First-principles data

At the DFT-r2SCAN level, a neutral Ti-site vacancy (V_Ti) in antiperovskite AlTi3C (in the titanium-rich limit) shows an E_f (unrelaxed) of 3.22 eV and a ΔM_net of 0.0 μB. According to DFT-r2SCAN, a neutral O vacancy in ilmenite-type LiNbO3 [R-3] (O-rich) has an E_f (unrelaxed) of 6.24 eV and a ΔM_net of 0.0 μB. According to DFT-r2SCAN, a neutral Te-site vacancy (V_Te) in La2O2Te [I4/mmm, No. 139] (in the tellurium-rich limit) has an E_f (unrelaxed) of 4.35 eV and a ΔM_net of 0.0 μB. At the DFT-r2SCAN level, a neutral Zn-site vacancy (V_Zn) in AlZnPdRh [P4mm, No. 99] (in the zinc-rich limit) shows an E_f (unrelaxed) of 1.51 eV and a ΔM_net of 0.0 μB. At the DFT-r2SCAN level, a neutral La-site vacancy (V_La) in PbMgPrLa [F-43m, No. 216] (in the lanthanum-rich limit) shows an E_f (unrelaxed) of 1.56 eV. According to r2SCAN+rVV10, a neutral Se-site vacancy (V_Se) in ordered CdTe0.5Se0.5 [P3m1, No. 156] (in the selenium-rich limit) has an E_f (unrelaxed) of 3.87 eV and a ΔM_net of 0.0 μB. According to DFT-r2SCAN, a neutral Ga vacancy in orthorhombic LaGaO3 [Pnma] (Ga-rich) has an E_f (unrelaxed) of 10.55 eV and a ΔM_net of 1 μB. At the DFT-r2SCAN level, a neutral O-site vacancy (v_O) in brannerite-type V2MgO6 [C2/m, No. 12] (4i, frac. coords. 0.35 0 0.89, μ_O at the O-rich limit) shows an E_f (unrelaxed) of 5.67 eV and a ΔM_net of 0.0 μB. According to DFT-r2SCAN, a neutral Bi-site vacancy (V_Bi) in BiLaO4 [P2_1/c, No. 14] (in the bismuth-rich limit) has an E_f (unrelaxed) of 11.56 eV and a ΔM_net of 1 μB. At the DFT-r2SCAN level, a neutral Ga-site vacancy (V_Ga) in Ga3Zr2 [Fdd2, No. 43] (Wyckoff position 16b (0.07, 0.12, 0.51), in the Ga-rich limit) shows an E_f (unrelaxed) of 2.37 eV and a ΔM_net of 0.0 μB. According to DFT-r2SCAN, a neutral Si vacancy in Ir3Si4 [Pnma] (site 4c at 0.45 0.25 0.97, Si-rich) has an E_f (unrelaxed) of 3.04 eV and a ΔM_net of 0.0 μB. According to DFT-r2SCAN, a neutral Ti vacancy in Ti2Co2In [Cmmm] (Ti-rich) (remark: ends as Co on Ti's site beside a vacancy of Co) has an E_f (unrelaxed) of 3.60 eV and a ΔM_net of 1.7 μB.